Simulation summary

| compound | space group | method | result |
|---|---|---|---|
| HfZrTiPd4As4 | Pm | DFT (r2SCAN) | mean Bader basin volume V_Bader of Hf 13.8 Å3; mean Bader basin volume V_Bader of Zr 13.7 Å3; mean Bader basin volume V_Bader of Ti 10.7 Å3; mean Bader basin volume V_Bader of Pd 18.1 Å3; mean Bader basin volume V_Bader of As 20.7 Å3 |
| Sc5Ni6Al | Immm | DFT (r2SCAN) | mean Bader basin volume V_Bader of Sc 10.5 Å3; mean Bader basin volume V_Bader of Ni 19.4 Å3; mean Bader basin volume V_Bader of Al 10.1 Å3 |
| K5O2I | Cmcm | r2SCAN+rVV10 | mean Bader basin volume V_Bader of K 23.4 Å3; mean Bader basin volume V_Bader of O 24.4 Å3; mean Bader basin volume V_Bader of I 60.5 Å3 |
| Y4SnPS2 | P2/m | DFT (r2SCAN) | mean Bader basin volume V_Bader of Y 15.9 Å3; mean Bader basin volume V_Bader of Sn 37.7 Å3; mean Bader basin volume V_Bader of P 31.8 Å3; mean Bader basin volume V_Bader of S 29.3 Å3 |
| Sr6Lu2Al4O15 | C2 | DFT (r2SCAN) | mean Bader basin volume V_Bader of Sr 16.7 Å3; mean Bader basin volume V_Bader of Lu 11.5 Å3; mean Bader basin volume V_Bader of Al 3.6 Å3; mean Bader basin volume V_Bader of O 16.2 Å3 |
| SrTi8S16 | P-3m1 | r2SCAN+rVV10 | mean Bader basin volume V_Bader of Sr 20.6 Å3; mean Bader basin volume V_Bader of Ti 8.8 Å3; mean Bader basin volume V_Bader of S 26.5 Å3 |
| claudetite II (As2O3) | P21/c | r2SCAN+rVV10 | mean Bader basin volume V_Bader of As 17.3 Å3; mean Bader basin volume V_Bader of O 15.1 Å3 |
| Ba3SrCa2S6 | C2/m | r2SCAN+rVV10 | mean Bader basin volume V_Bader of Ba 26.6 Å3; mean Bader basin volume V_Bader of Sr 18.9 Å3; mean Bader basin volume V_Bader of Ca 14.2 Å3; mean Bader basin volume V_Bader of S 35.3 Å3 |
| MnPtAu2 | P4/mmm | DFT (r2SCAN) | mean Bader basin volume V_Bader of Mn 10.6 Å3; mean Bader basin volume V_Bader of Pt 18.5 Å3; mean Bader basin volume V_Bader of Au 17.9 Å3 |
| FeNi2Rh | I4/mmm | DFT (r2SCAN) | mean Bader basin volume V_Bader of Fe 10.1 Å3; mean Bader basin volume V_Bader of Ni 11.1 Å3; mean Bader basin volume V_Bader of Rh 15.1 Å3 |
| BaPt3In4 | P4/mmm | DFT (r2SCAN) | mean Bader basin volume V_Bader of Ba 25.6 Å3; mean Bader basin volume V_Bader of Pt 27.1 Å3; mean Bader basin volume V_Bader of In 20.1 Å3 |
| Ni7Cu | Fm-3m | DFT (r2SCAN) | mean Bader basin volume V_Bader of Ni 10.6 Å3; mean Bader basin volume V_Bader of Cu 10.3 Å3 |
| Cd4Be3Si3O12Te | P-43n | DFT (r2SCAN) | mean Bader basin volume V_Bader of Cd 17.8 Å3; mean Bader basin volume V_Bader of Be 1.4 Å3; mean Bader basin volume V_Bader of Si 2.8 Å3; mean Bader basin volume V_Bader of O 15.8 Å3; mean Bader basin volume V_Bader of Te 43.8 Å3 |
| TlAgTiBr6 | P312 | r2SCAN+rVV10 | mean Bader basin volume V_Bader of Tl 32.0 Å3; mean Bader basin volume V_Bader of Ag 20.1 Å3; mean Bader basin volume V_Bader of Ti 9.3 Å3; mean Bader basin volume V_Bader of Br 36.3 Å3 |
| K2Na2HgSb2 | R-3m | r2SCAN+rVV10 | mean Bader basin volume V_Bader of K 25.5 Å3; mean Bader basin volume V_Bader of Na 13.7 Å3; mean Bader basin volume V_Bader of Hg 51.9 Å3; mean Bader basin volume V_Bader of Sb 67.3 Å3 |
| Sr3Ni2Cu2P4 | P-3m1 | DFT (r2SCAN) | mean Bader basin volume V_Bader of Sr 18.1 Å3; mean Bader basin volume V_Bader of Ni 14.3 Å3; mean Bader basin volume V_Bader of Cu 16.3 Å3; mean Bader basin volume V_Bader of P 23.9 Å3 |